compound	symmetry	case	theory	remark	net spin moment [μ_B/atom]
nickelous oxide	P63/mmc	-	HSE03	-	0.00
As2Cu3Eu2P2	Ibam	-	PBE+U	-	1.54
Na2CoGeO4	Pmn21	spins alternating (001) planes	mBJ	-	0.00
CrO3V	R3c	strained +1.5% in shear between [1-100] and [11-20]	r2SCAN meta-GGA	-	0.20
AgCl6CrCs2	P-3m1	+2% axial strain in the [11-20] direction	DFT (PBE)	-	0.30
AuSmSn	P63mc	-	DFT (PBEsol)	-	1.86
FeZnCr4O8	Cm	-	PBE+U	-	0.00
Al7Co2Cu4Ni2	P3m1	under biaxial strain of -1.2% in the (0001) plane	DFT (PBE)	-	0.22
Cr3Se4	-	2D slab, +2% uniaxial strain along the shortest lattice vector	PW91	-	1.43
Ba2CuTeO6	I4/mmm	-	r²SCAN+rVV10	-	0.10
MnCoNi2	Pmmm	-0.8% biaxial strain in the (001) plane	r2SCAN meta-GGA	not the ground state	1.68
Mn2NiO3	P-3m1	-1.6% uniaxial strain along [0001]	DFT (PBE)	doubtful: the cells may differ in a second way, such as a distortion that only some of them made, so their differences needn't come from the stated change	1.75
Ag2CoCu	R3m	-	DFT (PBEsol)	-	0.44
MnO7P2	P63/m	FM spin arrangement	DFT-LDA	-	0.30
C2FeLiO6	R32	ε = +1.5% along [0001], all other strain components zero	PBE+U	-	0.50
BaH6LiTi	F-43m	-	DFT (PBE)	-	0.11